TASK on r²SCAN geometries gives P63mc 4H-SiC with 0.781% substitution of C by In (3.8×10²⁰ cm⁻³) (periodically repeated neutral dopants, h site coordinated by 4 Si, r2SCAN lattice constants of the pristine host, site symmetry 3m, no SOC) (remark: not checked against measurements; another form is close in energy, and other methods may prefer it) a calculated mean energy of the majority-spin In p level in the gap (above the valence band edge) of 1.29 eV, a calculated bottom of the majority-spin In p level in the gap (above the valence band edge) of 1.10 eV, a calculated top of the majority-spin In p level in the gap (above the valence band edge) of 1.60 eV, a filling of the majority-spin In p level in the gap of 100 % and a share on In of the majority-spin In p level in the gap of 32 %.
RPBE//rev-vdW-DF2 predicts that H adatom on Ru(0001) already carrying 23.6 B atoms/nm² (periodic surface cell of 1.02 square nanometres) (remark: the same calculation in rev-vdW-DF2 missed its lab check on clean surfaces; the layer has a lower arrangement that the search missed; the search may have missed a lower arrangement of the layer) has a formation energy (against H2(g)) of -0.48 eV and a change in adsorption energy from the clean surface (positive if weaker) of -0.01 eV.
r²SCAN+rVV10 gives the band of the symmetric C-H stretch of CH3 bonded to C (mixed with the antisymmetric C-H stretch of CH3 bonded to O; 2 modes per cell) at the reacting site after the step Si-H* + Hf(MeCp)2Me(OMe) → Si-Hf(MeCp)2(OMe)* + CH4 on Si(100)-(2×1):H with one H bonded to each Si of every dimer (slab model with a cell area of 1.2 nm²) (remark: the product may have lower forms) a mean length of the stretching bonds of 1.094 Å and a Cartesian force constant between the bond's two atoms (along the bond) of 29.6 eV/Å².
harmonic transition-state theory on r²SCAN+rVV10//rev-vdW-DF2 predicts that the elementary step CH₃OH* → CH₃O* + H* on Cl-covered Rh(211) with 5.6 preadsorbed Cl atoms per nm² (periodic surface cell of 1.07 square nanometres) (remark: the same calculation in rev-vdW-DF2 missed its lab check on clean surfaces' barriers; any barrier to entering the layer is left out; the slab's lower magnetic state isn't used) has a log10 of the reaction probability per collision from the gas (300 °C, if the layer doesn't block it) of -3.1.